Crystal, Space group, Case, Method, Remark, Result
InGa2Al3P6, "P3m1, No. 156", "neutral phosphorus vacancy (next to 3 Al and 1 Ga), vs. pure elements, 48 atoms/cell", SevenNet-l3i5 (machine-learned potential), -, E_f 3.7 eV
TiPd2, "I4/mmm, No. 139", -, HLE17, -, density of states N(E) averaged over approximately EF ± 0.4 eV 0.664 states/eV per atom
CaPd4In2, -, "(100) film, about 12 Å thick (on the ordered crystal's own axes), with Ba for the outermost Ca", HSEsol, -, density of states N(E) averaged over approximately EF ± 0.2 eV 0.288 states/eV per atom
HfMoSi4, "P4/mmm, No. 123", "(1 1 0) face, t_film = 6.8 Å", r2SCAN, -, work function Φ 4.1 eV
CdHg2Te3, Cc, -, r2SCAN, -, mean atomic volume 35 Å³/atom
TaRu2In, "Fm-3m, No. 225", "(1 1 0) face, t_film = 8.9 Å", WC, doubtful: it includes the strain energy of another functional's geometry, surface formation energy 2.4 J/m^2
Co3Pd, I4/mmm, "Cu substituting for Co (site 2 of 2), 6.67% Cu", r2SCAN, -, density of states N(E) averaged over approximately EF ± 0.4 eV 0.763 states/eV per atom; spin polarisation in the vicinity of the Fermi level -68.51 %; total spin moment ms of the cell 28.67 μ_B; largest on-site spin moment 2.115 μ_B
Sr3MnN3, "P63/m, No. 176", "sulfur at the nitrogen position, substituted fraction x = 1/12", optB86b-vdW, -, density of states N(E) averaged over approximately EF ± 0.4 eV 0.500 states/eV per atom; spin polarisation in the vicinity of the Fermi level 46.99 %; total spin moment ms of the cell 6.181 μ_B; largest on-site spin moment 1.689 μ_B
Rb2K2BeAs2, -, "(11-20) slab, ca. 8 Å thick, in the ordered crystal's own setting, outermost Be sites occupied by Zn", r2SCAN, -, calculated Eg (direct) 0.593 eV
MgLaAg2, "P63/mmc, No. 194", -, PBEsol, without LO-TO splitting, highest-frequency Γ mode without LO–TO splitting 227 cm⁻¹
ordered BaMgSi0.75Ge0.25, "Pm, No. 6", -, MACE-MPA-0 (machine-learned potential), -, bulk modulus K 36 GPa
Ga3Al2BAs6, "C2, No. 5", -, r2SCAN, -, calculated largest energy gap near the Fermi level 1.405 eV; calculated gap between the highest occupied and lowest unoccupied levels 1.405 eV